SnHgNa₂SeS₃ (space group P1, No. 1)
functional: r2SCAN
static dielectric constant: 10.3

CdZn₅S₄Te₂ (space group Cm, No. 8)
functional: r2SCAN
mean electron effective mass: 0.15 m_e

CrInO₂ (space group R3̄m, No. 166)
functional: PBEsol+SOC
density of states within about 0.2 eV of the Fermi level: 0.243 states/eV per atom
largest spin moment on one atom: 2.792 μB
largest orbital moment on one atom, in size: 0.032 μB

Al2ScPd3 (space group P4/mmm)
functional: r2SCAN+SOC
density of states within about 0.2 eV of the Fermi level: 0.419 states/eV per atom

Mo2Ge (space group P4/nmm)
functional: r2SCAN+SOC
density of states within about 0.2 eV of the Fermi level: 0.741 states/eV per atom

HgNa₂GeSSe₃ (space group Cm, No. 8)
functional: HSE06
hole mass (harmonic mean over directions): 0.990 m_e

AlGaCuNi (space group F4̄3m, No. 216)
functional: SevenNet-l3i5 (machine-learned potential)
lowest optical phonon at the zone centre (negative if imaginary): 117.0 cm⁻¹

Hf₂CSe MAX phase
functional: HSE06
density of states within about 0.2 eV of the Fermi level: 0.158 states/eV per atom

Rb2NaAgTiSe4 (space group C222), at 4 GPa
functional: r2SCAN
longest distance from Se to its first shell of neighbours: 2.690 Å
change in volume: -14.02 %

Ag₅Sr (space group P6/mmm, No. 191)
functional: r2SCAN
density of states within about 0.2 eV of the Fermi level: 0.395 states/eV per atom

NbTaZr₂Ge₂ (space group P4̄m2, No. 115)
functional: PBEsol
bulk modulus: 161 GPa

Ti₂Sr₂Ba₂Te₇Se (space group P1, No. 1)
functional: r2SCAN
formation energy: -1.54 eV/atom

NbHfCS (space group P6̄m2, No. 187)
functional: r2SCAN
phonon-limited resistivity at 300 K: 37.1 μΩ cm

PdSrF₆ (space group Fm3̄m, No. 225)
functional: HSE06
theoretical band gap: 4.55 eV

PtSr₃O₄ (space group I4/mmm, No. 139)
functional: SOGGA11
theoretical smallest direct gap: 2.337 eV

BiInY₂O₇ (space group Ama2, No. 40)
functional: PBEsol
remark: doubtful: the cell and its end members may not have kept one structure
energy of mixing from Y3BiO7 and In3BiO7 in the Cmcm structure: -11.53 meV/atom

NiSrH₆ (space group R3̄m, No. 166)
functional: MACE-MPA-0 (machine-learned potential)
remark: without LO-TO splitting
highest zone-center phonon frequency: 1894 cm-1

BiCa₂K₂As (space group P4mm, No. 99)
functional: AM05
theoretical band gap: 1.02 eV

ferroelectric NbLiO₃ (space group R3c, No. 161), +2.4% shear strain between [0001] and [1-100]
functional: HISS
theoretical band gap: 5.78 eV
experimental value: unstrained NbLiO3 (R3c): band gap = 3.9 eV

LuLaO₃ (space group Pmn2₁, No. 31)
functional: r2SCAN
mean electron effective mass: 0.70 m_e

ZnHgCdBeS₄ (space group Pm, No. 6)
functional: PET-MAD-S 1.6 (machine-learned potential)
volume: 20.9 Å³/atom

SnY₂MgN₄ (space group I4̄2m, No. 121)
functional: HSE12s
elastic constant C13: 110.4 GPa
elastic constant C33: 141.2 GPa
elastic constant C44: 57.65 GPa
Poisson's ratio (Hill average): 0.353
longitudinal speed of sound in a polycrystal: 6.000 km/s
transverse speed of sound in a polycrystal: 2.860 km/s

Ni₂Ir₂W₃Mo (space group Fmm2, No. 42)
functional: PBEsol+DMFT
largest lasting moment of a d shell in the paramagnet: 0.116 μB
largest instantaneous moment of a d shell: 1.737 μB
mass enhancement of the quasiparticles: 1.166

HfLa₂SrO₆ (space group R3, No. 146)
functional: PBEsol
bulk modulus: 111 GPa

Pd₅Ti (space group Cmmm, No. 65)
functional: MACE-MPA-0 (machine-learned potential)
shear modulus (Hill average): 64.52 GPa
Young's modulus (Hill average): 171.4 GPa
Poisson's ratio (Hill average): 0.328
longitudinal speed of sound in a polycrystal: 4.900 km/s
transverse speed of sound in a polycrystal: 2.479 km/s
elastic Debye temperature: 333.4 K

VNO₂F₆ (space group Cmmm, No. 65)
functional: r2SCAN+D3(BJ)-ATM
formation energy: -2.01 eV/atom

AgTiF₆ (space group P1̄, No. 2), +1.5% biaxial strain in the (001) plane
functional: HISS
remark: without LO-TO splitting
highest zone-center phonon frequency: 686 cm-1

Co₄Sc₂BCSi₂ (space group Amm2, No. 38)
functional: AM05
volume: 11.1 Å³/atom

RbC₂N₂Br (space group C2/m, No. 12), -0.75% biaxial strain in the (001) plane
functional: PBEsol
theoretical smallest direct gap: 5.391 eV

Pd₂Pt (space group Cmcm, No. 63), -1.5% uniaxial strain along [001]
functional: r2SCAN
density of states within about 0.2 eV of the Fermi level: 1.813 states/eV per atom
energy relative to the unstrained cell: 0.572 meV/atom
uniaxial stress, positive in tension: -1.083 GPa

Ga₃InTe₃S (space group P3m1, No. 156), at 2 GPa
functional: MACE-MPA-0+D3(BJ) (machine-learned potential)
volume: 27.4 Å³/atom

MgZrN2 (space group R-3m)
functional: HSE06
theoretical band gap: 2.02 eV